Computed values

| compound | symmetry | case | functional | remark | result |
|---|---|---|---|---|---|
| HgSe2 | P3121 | temperature: 600, bands: hse06, carriers: electrons, doping: 19 | AMSET without the carriers' screening of phonons (r2SCAN's bands fitted to HSE06's, with spin-orbit coupling) | - | n-type carrier mobility at 600 K computed with AMSET 9 cm² V⁻¹ s⁻¹; electron mobility μ_e at 600 K along the second-highest-mobility axis (AMSET) 9 cm² V⁻¹ s⁻¹; POP share of the total electron scattering rate at 600 K (pure crystal) 94 %; electron POP scattering rate at 600 K (undoped crystal) 151.2 per ps; μ_n from AMSET at 600 K and 10¹⁹ electrons/cm³ 8 cm² V⁻¹ s⁻¹; electrical conductivity at an electron concentration of 10¹⁹ cm⁻³ and 600 K (AMSET) 13 S/cm |
| rhombohedral (SF3)(BF4) | R3m | (0001) surface | r2SCAN+rVV10 | - | surface energy per unit area 0.11 J/m² |
| rhombohedral Cs3LiSi4As4Te4 | R3m | - | r²SCAN | - | net magnetization 0.00 μB/atom |
| tetragonal PtAu3 | I4/mmm | element: Pt | r2SCAN, with a core hole | - | average Pt 4f7/2 binding energy (core-hole method) 70.47 eV; maximum Pt 4f7/2 BE difference between sites 0.00 eV |
| orthorhombic BaIr2Be2 | Fddd | - | r²SCAN | - | formation energy per atom -0.36 eV/atom |
| triclinic ZrTiNb2O6N2 | P-1 | - | r²SCAN | without LO-TO splitting | highest Γ-point phonon frequency 807 cm-1 |
| orthorhombic NaAlAs4 | Pnma | temperature: 600, bands: hse06, carriers: electrons, doping: 19 | phonons at Γ and the response to a field (r2SCAN+rVV10) | - | static permittivity entered in the AMSET transport calculation 14.2; effective phonon energy for polar optical scattering 18 meV |
| tetragonal Sc2ZrC4 | P4/mmm | spin-orbit: if heavy | r²SCAN | - | ω_log 39.0 meV; r2SCAN London penetration depth λ_L in the clean limit, including any SOC correction 52 nm; intrinsic coherence length ξ_0 (r²SCAN, SOC-corrected where applicable) 628 nm; λ⟨ω²⟩ (r2SCAN, with any SOC correction) 1132 meV² |
| monoclinic ScGa7N8 | Cm | - | r²SCAN | - | crystallographic density D_x 5.70 g/cm^3; energy above the convex hull of competing phases 71 meV atom⁻¹; cohesive energy 4.66 eV/atom |
| rhombohedral KScTi2O6 | R-3 | - | PBE0, of the electrons alone, at long wavelengths | - | birefringence 0.468; refractive index n 1.817 |
| Ir2HfGa | Fm-3m | - | PBEsol | - | crystallographic density D_x 16.91 g/cm^3; energy above the convex hull of competing phases 123 meV atom⁻¹; D(E_F) 1.24 per eV per atom |
| trigonal Ta2V4O9 | P-3c1 | u: 4.0, double counting: following, bands: r2scan, kelvin: 600, wavelength: 633 | r2SCAN+DMFT at 600 K with U = 4 eV and no U on the anions | - | paramagnetic gap from the DMFT optics calculation 1.2 eV; R(633 nm) from DMFT 23 %; DMFT absorption coefficient at 633 nm 9.0 per μm; DMFT absorption onset (α = 5 μm⁻¹) in the insulating state 1.7 eV; solar-weighted absorptance of the 200-nm-thick insulator film from dynamical mean-field theory 56 % |